Computed values

optB88-vdW//rev-vdW-DF2 run on reaction Ir(hfac)(CO)2* → Ir(hfac)(CO)* + CO* on Ir(100), hfac: hexafluoroacetylacetonate (remark: the same calculation in rev-vdW-DF2 missed its lab check; the barrier may be too low, as DFT didn't follow the whole path; it probably has a faster way to split) finished: intrinsic activation energy of the surface step, from the adsorbed reactant = 0.13 eV, energy of the activated complex relative to the reactant in the gas phase = -3.35 eV
r2SCAN+rVV10//rev-vdW-DF2 run on dissociation of adsorbed CFO into adsorbed CO and F on Rh(100) (remark: the same calculation in rev-vdW-DF2 missed its lab check; the saddle is mainly another motion than the bond's breaking) finished: intrinsic activation energy of the surface step, from the adsorbed reactant = 0.64 eV
RPBE//rev-vdW-DF2 run on the reaction Ni(dmap)2* → Ni(CH3N(CH3)CH2C(CH3)O)(dmap)* + H* on Al/Ni-terminated NiAl(110) precovered with 1.8 CH3CH(CH2)CH3 per nm², 1.64 nm² cell, dmap: 1-dimethylamino-2-propoxide (remark: the barrier may be far too high, as the path may not begin at the reactant's lowest pose) finished: intrinsic activation energy of the surface step, from the adsorbed reactant = 1.77 eV, ΔEa,app (covered − clean), with gas-phase reference states = 0.30 eV
r2SCAN+rVV10//rev-vdW-DF2 run on H transfer to the surface, Mo((CH3)3CN)2(N(CH3)2)2* → Mo((CH3)3CN)2(CH3NCH2)(N(CH3)2)* + H*, on the (110) surface of molybdenum carrying 4.6 preadsorbed CN per nm², in-plane cell area 1.75 nm² (remark: the same calculation in rev-vdW-DF2 missed its lab check on clean surfaces' barriers; the surface itself rearranges; the layer rearranges into a higher form than its reference, and a lower one may exist) finished: intrinsic activation energy of the surface step, from the adsorbed reactant = 0.62 eV, energy of the activated complex relative to the reactant in the gas phase = -1.98 eV
optB88-vdW//rev-vdW-DF2 run on reaction Ru(C2H5)Cp(CO)2* → Ru(C2H5)(CO)2* + (Cp)* on Ru(0001) precovered with 7.5 CO per nm², in-plane cell area 1.59 nm² (remark: the same calculation in rev-vdW-DF2 missed its lab check on clean surfaces' barriers; DFT didn't follow the whole path) finished: intrinsic activation energy of the surface step, from the adsorbed reactant = 1.85 eV, energy of the activated complex relative to the reactant in the gas phase = -0.44 eV
RPBE//rev-vdW-DF2 run on surface reaction Al(N(CH3)2)3Cl(ads) → Al(N(CH3)2)3(ads) + Cl(ads) on RuAl(110) with mixed Al/Ru termination finished: intrinsic activation energy of the surface step, from the adsorbed reactant = 0.09 eV